Sc2Te (C2/m)
functional: r2SCAN+rVV10
heat of formation: -0.87 eV per atom

K2RhPu3O12 (P1)
functional: r2SCAN+U
heat of formation: -2.20 eV per atom

Hf2Mn3Ni (R-3m)
functional: DFT-r2SCAN
heat of formation: -0.26 eV per atom

Ti2VO5(OH) (P21/c)
functional: r2SCAN+U
heat of formation: -2.77 eV per atom

SrLa7Cu4Sn4O24 (Pm)
functional: DFT-r2SCAN
heat of formation: -2.54 eV per atom

ordered Mg0.25Zn0.75 (P63/mmc)
functional: DFT-r2SCAN
heat of formation: -0.06 eV per atom

Sr2Rh2Zn (Immm)
functional: DFT-r2SCAN
heat of formation: -0.37 eV per atom

C16H32Co3N6O16S2 (P-1)
functional: r2SCAN+rVV10
heat of formation: -0.59 eV per atom